{"formula": "Ir₄SiGe", "sg": "Pmc2₁", "case": "SL with (m, n) = (1, 1)", "xc": "PET-OMat-S (machine-learned potential)", "volume [Å³ per atom]": 14.2}
{"formula": "ZrRh", "sg": "Cmmm", "xc": "MACE-MPA-0 (machine-learned potential)", "formation energy [eV per atom]": -0.76}
{"formula": "KNaNb₂O₆", "sg": "Pmma", "case": "SL with (m, n) = (2, 2)", "xc": "r2SCAN meta-GGA", "remark": "doubtful", "mean electron effective mass [electron masses]": 0.42}
{"formula": "Li₄Ni", "sg": "I4/mmm", "xc": "r2SCAN meta-GGA", "remark": "doubtful: the average over energy may be far from the value at the Fermi level itself, and can even change the other way", "density of states within about 0.4 eV of the Fermi level [states/eV per atom]": 0.593}
{"formula": "SnGeSe₄", "sg": "I4̄", "case": "SL with (m, n) = (3, 3)", "xc": "MACE-MPA-0+D3(BJ) (machine-learned potential)", "volume [Å³ per atom]": 27.9}
{"formula": "TiGeO₄", "sg": "P4̄2₁m", "case": "SL with (m, n) = (2, 2)", "xc": "HSE06 hybrid DFT", "remark": "doubtful: two programs disagree under PBEsol", "refractive index at 589 nm": 2.183, "extinction coefficient at 193 nm": 0.949}
{"formula": "Co2ZrSi2", "sg": "I4/mmm", "xc": "r2SCAN meta-GGA", "density of states within about 0.4 eV of the Fermi level [states/eV per atom]": 0.498}
{"formula": "TaWRu₄In₂", "sg": "P3̄m1", "case": "SL with (m, n) = (3, 3)", "xc": "r2SCAN meta-GGA", "volume [Å³ per atom]": 15.7}
{"formula": "Ti₆CN₂", "sg": "P3̄1m", "xc": "HISS", "calculated band gap [eV]": 0.00}
{"formula": "Nb₆TeS", "sg": "Pm3̄", "case": "SL with (m, n) = (1, 1)", "xc": "DFT (PBEsol)", "volume [Å³ per atom]": 16.8}
{"formula": "B2 TaW", "xc": "PET-MAD-S 1.6 (machine-learned potential)", "volume [Å³ per atom]": 16.9}
{"formula": "Nb₃Co", "sg": "Pm3̄n", "xc": "r²SCAN+rVV10", "formation energy [eV per atom]": -0.01}